RbMgGaF6 (F-43m) was studied in r²SCAN, where its atomic volume equals 14 Å³/atom.
Within PET-MAD (on structures that it relaxed, not DFT), a (10-12)-oriented surface of zirconium nickel phosphide ZrNiP (P6_3/mmc) is found to have an energy barrier for dissociating gaseous NH3 on the surface from a machine learning force field (MLFF), with structures optimised by the same model of 0.00 eV and a dissociation barrier of adsorbed NH3 (MLIP, on MLIP-relaxed structures) of 0.78 eV.